formula  case  method  remark  formation enthalpy [eV]
zinc-blende gallium arsenide  Cuᵢ⁰ center, Ga-rich environment, 32 atoms per supercell  PBE  doubtful  1.80